Simulation summary

We ran r2SCAN+rVV10 on a neutral vacancy on the Zr sublattice (V_Zr) (next to 6 Se) in Zr3Se2Te4 in P-3m1, #164 (simulation box of 36 atoms) and found that its density of states within about 0.4 eV of the Fermi level is 0.395 states/eV per atom.

We ran optB88-vdW on the (11-20) surface of Hf6ZrTi2 in P6/mmm (9.7 Å film) and found that its work function is 4.4 eV.

When CsRbPbCd2Se4 in Cm is calculated with DFT-HSE06, the mean distance from Rb to its 14 nearest neighbours is 3.980 Å and the mean distance from Cs to its 14 nearest neighbours is 3.995 Å.

We ran DFT-r2SCAN on the (100) face of SnGeSi4 in I-4m2, #119 (H-passivated thin film, t = 8.0 Å) and found that its ionization energy is 4.6 eV.

We ran DFT-r2SCAN on Cd at the Mg position (Cd_Mg) in YLaMg in I4mm, #107 (1 out of 9) and found that its substitution energy is -0.5 eV.

When a neutral vacancy on the N sublattice (V_N) (site 5 of 7) in Al3GaIn3N7 in R3m, #160 (simulation box of 42 atoms) is calculated with DFT-PBEsol, the computed widest gap near the Fermi level is 0.606 eV and the computed gap between filled and empty levels is 0.000 eV.

When Te at the P position (Te_P) in CoCrP in Pnma, #62 (1 out of 8) is calculated with DFT-PBEsol, the lattice constant a is 5.732 Å, the lattice constant b is 3.527 Å, the lattice constant c is 6.693 Å, the mean distance from the doped site to its 9 nearest neighbours is 2.494 Å and the change in volume per atom is 5.330 %.

When N substituting for S (site 2 of 4) in TaNbW2S8 in P-6m2 (1 in 24) is calculated with HSE06+D3(BJ), the density of states within about 0.4 eV of the Fermi level is 0.325 states/eV per atom.

When BaCa3Co2Na2N2 in Fmmm is calculated with AM05 (remark: doubtful: it includes the strain energy of another functional's geometry), the energy of mixing from Ba2CoNaN and Ca2CoNaN in the P4/mmm structure is 31.60 meV/atom.

We ran r2SCAN+D4 on the (010) face of ordered Cd0.2Zn0.8Te in Cm, #8 (d_slab = 6.5 Å) and found that its electron affinity is 3.5 eV.

When the (11-20) face of AuPd2Pt in C2/m, #12 (d_slab = 4.2 Å) is calculated with EAM (force field), the surface energy is 1.9 J/m2.

When a neutral Au vacancy (8-fold site) in BaAu3Si in C2/m (30-atom cell, from the pure elements) is calculated with MACE-MPA-0 (machine-learned potential), the defect formation energy is 0.7 eV.